polar orthorhombic (Pca21) HfO2 with Mg on 3.12% of the cation sites and compensating vacancies on 1.56% of the O sites, (111) film at -1% biaxial strain, one quasi-random Hf31MgO63 cell, uniform polarization reversal with oxygen crossing the cation planes, through Pbcm; HSE06 on r²SCAN+rVV10 geometries (remark: not checked against measurements); transition-state energy for polarization switching, relative to the initial polar state 180.2 meV per formula unit
wurtzite-structure GaN containing 16.7 at.% calcium and 16.7 at.% hafnium relative to total cations, zero stress, one Ga32Ca8Hf8N48 SQS supercell, coherent switching path through the planar layered-hexagonal structure; GGA-PBEsol (remark: not checked against measurements); transition-state energy for polarization switching, relative to the initial polar state 217.1 meV per formula unit; E_reversed − E_initial (dopants fixed in place) -1.8 meV per formula unit; switched charge density along c divided by two (Ps) 114.5 μC/cm2